r²SCAN gives Mg segregated at the Σ9 (221)[1-10] symmetric tilt grain boundary in fcc Cu (on a Cu site at a distance of 3.4 Å from the grain boundary plane, 1 solute atom per 0.77 nm² of boundary) (remark: this method missed its lab check) an impurity segregation energy with respect to the substitutional position in bulk Cu (negative = attractive) of -0.07 eV.